diamond cubic silicon, complex formed by a substitutional Se dopant and a substitutional Pt dopant, charge +1, spin 1/2, about C1 symmetry by PBEsol on HSE06 geometries (remark: sensitive to the k-mesh) -> net unpaired spin on all platinum atoms combined 0.12 electrons, net unpaired spin on all selenium atoms combined 0.02 electrons, net unpaired spin on all silicon atoms combined 0.86 electrons